Formula, Symmetry, System, Method, Calculated band gap Eg [eV], measured
SiTa2, "I4/mcm, No. 140", +3% biaxial strain in the (001) plane, DFT (r2SCAN), 0.00, "unstrained SiTa2 (I4/mcm): band gap = 0 eV (metallic, no gap)"
CoSb3, Im-3, at 1.5 GPa, r2SCAN+rVV10, 0.53, "CoSb3 (skutterudite, Im-3) at ambient pressure: band gap = 0.23 eV"
CaO2, "Immm, No. 71", -, DFT (LDA), 2.02, -
Al2Mg2Sr, "I4/mmm, No. 139", -, HISS, 0.00, -
B2Fe, "Pnma, No. 62", at 5 GPa, hybrid DFT (HSE06), 1.21, -
Al2CoCu, "Imm2, No. 44", -, PBEsol+SOC, 0.00, -
C4Hf2NbSi, "P3m1, No. 156", -, hybrid DFT (HSE06), 0.00, -
BaMgTe2, Cmcm, -, DD-RSH-CAM, 2.43, -
C3Si2Ti, "P3m1, No. 156", "+1% biaxial strain in the (10-10) plane, other dimensions held", RS-DDH, 1.68, -
BiFO2Pb, "P21/m, No. 11", -, hybrid DFT (HSE06), 3.30, -
CoLa3Sn, "Pm-3m, No. 221", -, DFT-PBEsol, 0.00, -
Be2Mg2Se3Te, "R3m, No. 160", -1% uniaxial strain along [1-100], DFT (r2SCAN), 1.59, -